DFT results

1. Al$_7$BN$_8$ (Cm, #8), point defect Ca$_{\mathrm{Al}}$, ordered-alloy cell, site 4b, N coordination number 4, mean interatomic distance to these N atoms 1.90 Å: DD-RSH-CAM (remark: this charge state isn't settled) nearest-neighbour distance d$_{NN}$ of Ca (neighbour: N), charge +3 2.14 Å, off-center displacement of Ca (charge state +3) 1.05 Å, nearest-neighbour distance d$_{NN}$ of Ca (neighbour: N), charge +2 2.16 Å, off-center displacement of Ca (charge state +2) 0.89 Å, nearest-neighbour distance d$_{NN}$ of Ca (neighbour: N), charge -1 2.15 Å, off-center displacement of Ca (charge state -1) 0.06 Å